Computed values

Within r²SCAN, LiAcPu2N4 (space group Cmcm) is found to have a formation energy per atom of -1.37 eV atom⁻¹.
orthorhombic La₆CoBi₂ (space group Amm2) was studied in r²SCAN+rVV10, where its formation energy per atom equals -0.58 eV atom⁻¹.
tetragonal Cu₃Al₂Se₆ (space group I4̄2d) was studied in r²SCAN, where its formation energy per atom equals -0.49 eV atom⁻¹.
Within r²SCAN, Sc2PdSi3 (space group P6/mmm) is found to have a formation energy per atom of -0.79 eV atom⁻¹.
Within r²SCAN, Cu3Zn2 (space group C2/m) is found to have a formation energy per atom of -0.09 eV atom⁻¹.
tetragonal SrMgAu₂Al (space group I4̄m2) was studied in r²SCAN, where its formation energy per atom equals -0.68 eV atom⁻¹.
tetragonal Rb₂KHTe (space group P4/mmm) was studied in r²SCAN+rVV10, where its formation energy per atom equals -0.86 eV atom⁻¹.
Within r²SCAN, La2RuZn4 (space group P4/nmm) is found to have a formation energy per atom of -0.39 eV atom⁻¹.
Na3Fe2Cl8 (space group C2/m) was studied in r²SCAN+U+rVV10, where its formation energy per atom equals -1.52 eV atom⁻¹.
triclinic C₁₇H₁₂FNO (space group P1̄) was studied in r²SCAN+rVV10, where its formation energy per atom equals -0.13 eV atom⁻¹.
Within r²SCAN, monoclinic Sc₂Ga₃Si₂ (space group C2/m) is found to have a formation energy per atom of -0.49 eV atom⁻¹.
Within r²SCAN, orthorhombic YNi₂AsN (space group Cmcm) is found to have a formation energy per atom of -0.88 eV atom⁻¹.
monoclinic La(SO₄)Br (space group C2/m) was studied in r²SCAN, where its formation energy per atom equals -2.31 eV atom⁻¹.
hcp In was studied in r²SCAN, where its formation energy per atom equals 0.01 eV atom⁻¹.
Within r²SCAN, tetragonal Sc₅NiIr₄ (space group P4/mmm) is found to have a formation energy per atom of -0.99 eV atom⁻¹.
FeCo6Zn (space group P-6m2) was studied in r²SCAN, where its formation energy per atom equals 0.07 eV atom⁻¹.
RuRh5Ga6 (space group Immm) was studied in r²SCAN, where its formation energy per atom equals -0.69 eV atom⁻¹.
hexagonal LaCuIn (space group P6̄2m) was studied in r²SCAN, where its formation energy per atom equals -0.46 eV atom⁻¹.
Within r²SCAN, Li2Cu2PuSe4 (space group C2/m) is found to have a formation energy per atom of -1.07 eV atom⁻¹.
Within r²SCAN, tetragonal Sr₂MnNi₃Ge₄ (space group P4̄m2) is found to have a formation energy per atom of -0.46 eV atom⁻¹.
cubic CaMgRh₄ (space group F4̄3m) was studied in r²SCAN, where its formation energy per atom equals -0.34 eV atom⁻¹.
orthorhombic NaPa₂WO₈ (space group Cmmm) was studied in r²SCAN, where its formation energy per atom equals -3.07 eV atom⁻¹.
MoCrP (space group Pnma) was studied in r²SCAN, where its formation energy per atom equals -0.42 eV atom⁻¹.
Within r²SCAN+rVV10, monoclinic TlScP₂Se₇ (space group C2) is found to have a formation energy per atom of -0.59 eV atom⁻¹.
Within r²SCAN+rVV10, monoclinic Tl₂SeS₄ (space group C2/m) is found to have a formation energy per atom of -0.17 eV atom⁻¹.
Within r²SCAN+rVV10, SrCe5P6 (space group C2/m) is found to have a formation energy per atom of -1.66 eV atom⁻¹.
orthorhombic CaCuSi₂ (space group Cmcm) was studied in r²SCAN, where its formation energy per atom equals -0.42 eV atom⁻¹.
Within r²SCAN+U, monoclinic NiSc₂B₄O₁₀ (space group P2₁/c) is found to have a formation energy per atom of -2.93 eV atom⁻¹.
monoclinic Sr₆PN₂I₃ (space group C2/m) was studied in r²SCAN+rVV10, where its formation energy per atom equals -1.44 eV atom⁻¹.
tetragonal La₄Ge₂Te (space group I4̄2d) was studied in r²SCAN, where its formation energy per atom equals -1.17 eV atom⁻¹.
Within r²SCAN+U+rVV10, WTeBr9 (space group P21/m) is found to have a formation energy per atom of -0.43 eV atom⁻¹.
Within r²SCAN, orthorhombic TaMn₂B₄ (space group Immm) is found to have a formation energy per atom of -0.60 eV atom⁻¹.